Simulation summary

## Pb₂TiSnO₆ (space group I4mm, tetragonal)
HSE06 results
calculated energy gap: 3.58 eV

## Cs5HBr4 (space group I4/mmm)
mBEEF results
remark: doubtful: it includes the strain energy of another functional's geometry
heat of formation: -1.73 eV/atom